Computed values

According to RPBE, diffusion of the pair of substitutional P and a vacancy on Ni sites along the Σ5 (210)[001] symmetric tilt grain boundary in CsCl-type NiAl (remark: not checked against measurements; the defect's lowest form includes an antisite, and might come apart) has a segregation energy relative to the same defect in bulk NiAl (negative = favourable) of -1.44 eV.